Calculated properties

| compound | symmetry | case | functional | average nearest-neighbor distance [Å] | film thickness (nucleus to nucleus) [Å] | separation of the closest pair of atoms [Å] |
|---|---|---|---|---|---|---|
| Sn4Ge3(001) slab | C2/m | 12.1 Å thick film | PBEsol | 2.809 | 10.06 | 2.699 |